Simulation summary

NaLuTe$_2$ (R-3m)
functional: r2SCAN+rVV10
calculated density: 6.27 g cm⁻³
energy relative to competing phases: -108 meV atom⁻¹
cohesion energy: 4.17 eV/atom